tetragonal Er<sub>2</sub>BiN<sub>2</sub> (No. 139), on the lattice of Er2BiO2 by MGGAC => net magnetization 1.45 μB per atom
rhombohedral CsOsF<sub>6</sub> (No. 166), on the lattice of FrOsF6 by HSE06 => lowest optical phonon frequency at Γ (imaginary shown as negative) 17.34 1/cm